Computed values

Q: What does r2SCAN give for an oxygen divacancy (VO–VO) in monoclinic HfO₂ [P2₁/c] (on O bonded to 4 Hf at 2.20 Å on average and O bonded to 3 Hf at 2.08 Å on average, magnetization 0 μB per cell at charge +2 and 1 μB per cell at charge +1, not the lowest-energy form at charge +2) (remark: the pair isn't bound at some charges; such energies were too low in their lab check)?
A: The vertical optical emission energy, conduction band to defect, charge +2 before capture is 0.98 eV and the vertical defect-to-conduction-band transition energy, initial charge +1 is 2.55 eV.